Q: What does PBE give for TaIrB (Pmma, orthorhombic)?
A: The bulk modulus is 302 GPa.

Q: What does r2SCAN+rVV10 give for TiVCrAl (F-43m)?
A: The D_calc is 4.92 g cm⁻³ and the cohesive energy per atom is 4.66 eV atom⁻¹.